Calculated properties

With MACE-MPA-0 (machine-learned potential), we obtain for Al2PSb in R3m, rhombohedral (+2.25% uniaxial strain parallel to [0001]) a strain energy of 3.860 meV per atom and a uniaxial normal stress (compression negative) of 2.188 GPa. With PET-OMat-S (machine-learned potential), we obtain for cubic lutetium dihydride (+3% [001]/[110] shear strain) a strain energy of 2.489 meV per atom and a shear component of the stress tensor of 2.499 GPa. With DFT (PBEsol), we obtain for InAl2N3 in P-3m1, trigonal (+3% uniaxial strain parallel to [1-100]) a strain energy of 9.180 meV per atom and a uniaxial normal stress (compression negative) of 9.752 GPa. With rigid-ion Morse (force field), we obtain for zirconium germanate in Cmmm, orthorhombic (under biaxial strain of -0.75% in the (001) plane) a strain energy of 2.051 meV per atom and an avg. in-plane stress (+ = tension) of -3.985 GPa. Calculations on stannite-type CZGSe (-1.2% uniaxial strain parallel to [100]) with r2SCAN meta-GGA yield a strain energy of 0.496 meV per atom and a uniaxial normal stress (compression negative) of -0.607 GPa. Calculations on InTaO4 in Cmmm (+2% uniaxial strain along [100], other dimensions held) with PET-OMat-S (machine-learned potential) yield a strain energy of 6.687 meV per atom and a uniaxial normal stress (compression negative) of 8.210 GPa. Calculations on FeAlGe in P4/nmm, tetragonal (+2.25% [110]/[001] shear strain) with PET-OMat-S (machine-learned potential) yield a strain energy of 1.348 meV per atom and a shear component of the stress tensor of 1.350 GPa. With DFT-LDA, we obtain for PtN2O2 in R-3m (+1.5% biaxial strain in the (0001) plane) (remark: doubtful: it relaxed to a cell whose proportions differ from the given one's by over 8%) a strain energy of 4.649 meV per atom and an avg. in-plane stress (+ = tension) of 4.012 GPa. With SOGGA11, we obtain for Mg3SSe2 in Immm, orthorhombic (under biaxial strain of +2% in the (001) plane) a strain energy of 6.489 meV per atom and an avg. in-plane stress (+ = tension) of 2.727 GPa. Calculations on post-perovskite MgGeO3 in Cmcm (+0.5% biaxial strain in the (100) plane) with rigid-ion Morse (force field) yield a strain energy of 0.589 meV per atom and an avg. in-plane stress (+ = tension) of 2.003 GPa. With r2SCAN-L, we obtain for HgZn4Te5 in I-4m2 (+3.6% shear strain between [100] and [001]) a strain energy of 3.177 meV per atom and a shear component of the stress tensor of 0.956 GPa. Calculations on Be2Hg2ZnS5 in I-4m2, tetragonal (-3.6% uniaxial strain parallel to [110]) with DFT (PBEsol) yield a strain energy of 4.291 meV per atom and a uniaxial normal stress (compression negative) of -1.920 GPa. With DFT (PBEsol), we obtain for magnesium acetylide in P4_2/mnm, tetragonal (under biaxial strain of -0.5% in the (001) plane) a strain energy of 0.498 meV per atom and an avg. in-plane stress (+ = tension) of -1.224 GPa. With PET-MAD-S 1.6 (machine-learned potential), we obtain for GaAlSb2 in R3m (+2.4% biaxial strain in the (0001) plane) a strain energy of 11.10 meV per atom and an avg. in-plane stress (+ = tension) of 2.468 GPa. With DFT (PBEsol), we obtain for 2H-barium nickelate (+1.5% biaxial strain in (10-10), no Poisson relaxation) a strain energy of 4.339 meV per atom and an avg. in-plane stress (+ = tension) of 3.460 GPa. With PET-OMAD-S (machine-learned potential), we obtain for Ga2AlB3N2P4 in Cm, monoclinic (under biaxial strain of +1.5% in the (001) plane) a strain energy of 4.403 meV per atom and an avg. in-plane stress (+ = tension) of 3.599 GPa. With PET-OMat-S (machine-learned potential), we obtain for B2PAs in P-4m2 (+0.75% biaxial strain in the (100) plane) a strain energy of 1.617 meV per atom and an avg. in-plane stress (+ = tension) of 2.649 GPa. With DFT (PBEsol), we obtain for rhombohedral KNbO3 in R3m (+0.75% uniaxial strain along [1-100]) (remark: doubtful: the cells may differ in a second way, such as a distortion that only some of them made, so their differences needn't come from the stated change) a strain energy of 0.099 meV per atom and a uniaxial normal stress (compression negative) of 0.529 GPa. Calculations on HfSi5C6 in R3 (-1.5% biaxial strain in the (0001) plane) with r2SCAN meta-GGA yield a strain energy of 8.211 meV per atom and an avg. in-plane stress (+ = tension) of -8.014 GPa. With r2SCAN meta-GGA, we obtain for chalcopyrite cadmium tin arsenide (under biaxial strain of -0.5% in the (100) plane) a strain energy of 0.319 meV per atom and an avg. in-plane stress (+ = tension) of -0.361 GPa. Calculations on MgCdO2 in R-3m, rhombohedral (under biaxial strain of +1% in the (0001) plane) with rev-vdW-DF2 yield a strain energy of 1.725 meV per atom and an avg. in-plane stress (+ = tension) of 2.587 GPa. Calculations on VWCN in P3m1 (+1.6% uniaxial strain along [11-20], other dimensions held) with PET-OMat-S (machine-learned potential) yield a strain energy of 4.792 meV per atom and a uniaxial normal stress (compression negative) of 9.783 GPa. With SevenNet-l3i5 (machine-learned potential), we obtain for open-framework silicon (Si24) in Cmcm, orthorhombic (-0.8% uniaxial strain parallel to [010]) a strain energy of 0.536 meV per atom and a uniaxial normal stress (compression negative) of -0.974 GPa. With PET-MAD-S 1.6 (machine-learned potential), we obtain for Mg3ZnO4 in Cmmm (-1% biaxial strain in the (001) plane) a strain energy of 2.247 meV per atom and an avg. in-plane stress (+ = tension) of -3.871 GPa. With r2SCAN+SOC, we obtain for kesterite Ag2ZnSnTe4 (under biaxial strain of +2.25% in the (001) plane) a strain energy of 4.126 meV per atom and an avg. in-plane stress (+ = tension) of 0.891 GPa. With MACE-MPA-0 (machine-learned potential), we obtain for SiGe in P-6m2 (+1% biaxial strain in the (0001) plane, other dimensions held) a strain energy of 2.650 meV per atom and an avg. in-plane stress (+ = tension) of 1.892 GPa. Calculations on Sb2SnSe5 in P1, triclinic (under biaxial strain of -0.8% in the (001) plane) with rVV10 yield a strain energy of 0.270 meV per atom and an avg. in-plane stress (+ = tension) of -0.165 GPa. Calculations on GeBi2Te4 in R-3m, rhombohedral (-2.4% uniaxial strain parallel to [1-100]) with r2SCAN+rVV10 yield a strain energy of 3.544 meV per atom and a uniaxial normal stress (compression negative) of -1.440 GPa. Calculations on Li5CuO4 in C2/m, monoclinic (under biaxial strain of -1% in the (100) plane) with r2SCAN meta-GGA yield a strain energy of 1.007 meV per atom and an avg. in-plane stress (+ = tension) of -1.740 GPa. With PET-OMat-S+D3(BJ) (machine-learned potential), we obtain for In3Al2P2As3 in R3m, rhombohedral (under biaxial strain of +0.5% in the (0001) plane) a strain energy of 0.497 meV per atom and an avg. in-plane stress (+ = tension) of 0.647 GPa. Calculations on InAl2GaAs2Sb2 in Pm, monoclinic (under biaxial strain of -1.5% in the (010) plane) with MS0 yield a strain energy of 7.287 meV per atom and an avg. in-plane stress (+ = tension) of -1.987 GPa. Calculations on B1 strontium sulphide (+1.6% uniaxial strain parallel to [111]) with DFT (PBEsol) yield a strain energy of 1.424 meV per atom and a uniaxial normal stress (compression negative) of 1.108 GPa.